First-principles data

Within HSE06, the SrPt₂In₃(110) surface (space group Cmcm, #63) (6.7-Å-thick slab) (remark: doubtful) is found to have a density of states N(E) averaged over approximately E_F ± 0.2 eV of 0.410 states/eV per atom.
Within r2SCAN, the GdCuO₃(100) surface (space group Pnma, #62) (9.4-Å-thick slab) is found to have an electron affinity χ of 5.50 eV.